First-principles data

Calculations on CdMg3ZnS2Te3 [Cm, no. 8] with PBEsol+D3 yield a calculated band gap of 1.32 eV.
Calculations on vanadium-gallium (V3Ga) [Pm-3n, no. 223] (constrained to the Nb3Ga lattice) with HISS yield a net magnetic moment of 1.48 μB/atom.
With DFT-LDA, we obtain for ScFe2In [Fm-3m, no. 225] (remark: doubtful; without LO-TO splitting) a highest zone-center phonon frequency of 267 cm-1.
Calculations on argyrodite Li6PO5Br (constrained to the Li6PO5Cl lattice) with DFT (PBEsol) yield a static dielectric constant of 9.5.
Calculations on Rb2LiAlF6 [P-3m1] (-2% biaxial strain in the (11-20) plane) with r2SCAN meta-GGA yield an energy relative to the unstrained cell of 2.952 meV/atom and a mean in-plane stress, positive in tension of -1.685 GPa.
Calculations on Au5InF8 [I-4m2] with DFT (PBEsol) yield a lowest optical phonon at the zone centre (negative if imaginary) of -55.18 cm⁻¹.
With PBEsol+D3(BJ)-ATM, we obtain for Heusler HfPd2Sn (remark: without LO-TO splitting) a highest zone-center phonon frequency of 156 cm-1.
Calculations on WMoN2 [Amm2, no. 38] with DFT-LDA yield a density of states within about 0.2 eV of the Fermi level of 0.539 states/eV per atom.
Calculations on RhPdZnGe [P4mm, no. 99] with DFT-LDA yield a density of states within about 0.2 eV of the Fermi level of 0.492 states/eV per atom and a mean Fermi velocity of 3.951 10⁵ m/s.
With rVV10, we obtain for Sn3MgO4 [Amm2, no. 38] a lowest optical phonon at the zone centre (negative if imaginary) of 74.04 cm⁻¹.
Calculations on NaLiBe2Sb2 [P-3m1] with PET-OMAD-S (machine-learned potential) yield an elastic constant C44 of 9.06 GPa, a Poisson's ratio (Hill average) of 0.272, a longitudinal speed of sound in a polycrystal of 3.894 km/s, a transverse speed of sound in a polycrystal of 2.179 km/s and an elastic Debye temperature of 268.8 K.
Calculations on Sr2NbO4 [I4/mmm, no. 139] with OFR2 yield a volume of 14.4 Å³/atom.
With v2-sregTM, we obtain for Y3AlN [Pm-3m, no. 221] a density of states within about 0.4 eV of the Fermi level of 0.383 states/eV per atom.
Calculations on Li2NaInCl6 [R3, no. 146] with optB88-vdW yield a calculated smallest direct gap of 3.342 eV.
Calculations on PbGeO4 [P21/c, no. 14] with WC yield an elastic Debye temperature of 444.6 K.
Calculations on InGaSb2P4 [Amm2] with WC yield a formation energy of 0.01 eV/atom.
With DFT (PBEsol), we obtain for Y2Cu2GeSn [P3m1, no. 156] a density of states within about 0.2 eV of the Fermi level of 0.171 states/eV per atom, a shear modulus (Hill average) of 59.85 GPa, a Young's modulus (Hill average) of 147.9 GPa, an elastic constant C11 of 181.0 GPa, an elastic constant C12 of 69.33 GPa and an elastic constant C13 of 56.68 GPa.
With HSE06 hybrid DFT, we obtain for SrCr2C2 [I4/mmm, no. 139] (remark: without LO-TO splitting) a highest zone-center phonon frequency of 584 cm-1.
Calculations on Sr4CaS5 [I4/mmm, no. 139] with PET-MAD-S 1.6 (machine-learned potential) yield a volume of 26.8 Å³/atom.
Calculations on KTlSr2Br6 [R3, no. 146] with DFT (PBEsol) yield a formation energy of -1.90 eV/atom.
Calculations on Cd3Hg2Zn3S8 [P3m1, no. 156] (at 4.5 GPa) with RS-DDH yield a calculated smallest direct gap of 1.821 eV.
Calculations on PdNiO2 [R-3m, no. 166] (biaxially strained by +1% in the (0001) plane, cell otherwise fixed) with DFT-LDA yield a density of states within about 0.2 eV of the Fermi level of 0.618 states/eV per atom, a mean Fermi velocity of 3.118 10⁵ m/s, an energy relative to the unstrained cell of 2.451 meV/atom and a mean in-plane stress, positive in tension of 4.253 GPa.
Calculations on Cs2NiBr5 [I4mm] with HSE06 hybrid DFT yield a mean electron effective mass of 1.84 m_e.
Calculations on Cd2SnSeS3 [Cm, no. 8] with PET-OMat-S (machine-learned potential) yield a volume of 28.6 Å³/atom.